Within r2SCAN+SOC, Ca3Hg2As2P2 (Cm) is found to have a calculated band-gap energy of 0.00 eV.

Within r²SCAN, the MoPt3 (100) surface (I4/mmm) (3.9 Å thick) is found to have a calculated band-gap energy of 0.00 eV.

Within r2SCAN+rVV10, a sheet of S2V3 (I4/mmm) (3L) is found to have a calculated band-gap energy of 0.00 eV.

Within HSE, Co4Nb3Si4Ta (Pmm2) is found to have a calculated band-gap energy of 0.00 eV.

the AlB2-type B2Ti (10-11) surface (P6/mmm) (12.1 Å thick) was studied in MS0, where its calculated band-gap energy equals 0.00 eV. Experiment gives bulk B2Ti (P6/mmm) a band gap of 0 eV (a metal, no gap).

VOF3 (P21/c) was studied in r2SCAN+D3(BJ), where its calculated band-gap energy equals 3.82 eV.

The (10-11) surface of Y2Ga3Al3 (R-3m) (10.4 Å film) was studied in GGA-PBEsol, where its calculated band-gap energy equals 0.00 eV.

Within GGA-PBEsol, the AgMg2Ni (110) surface (P4/mmm) (15.2 Å thick) is found to have a calculated band-gap energy of 0.00 eV.

The (010) surface of InAl2N3 (Cc) (9.7 Å film) was studied in DFT-LDA, where its calculated band-gap energy equals 1.42 eV.

Within HSE, As3BGa2 (I-4m2) is found to have a calculated band-gap energy of 1.34 eV.

CaPb4Sn2SrTe8 (I4/mmm) was studied in DD-r2SCANH, where its calculated band-gap energy equals 1.13 eV.

Within r2SCAN+D3(BJ), MoNb2Se8W (Pm) is found to have a calculated band-gap energy of 0.00 eV.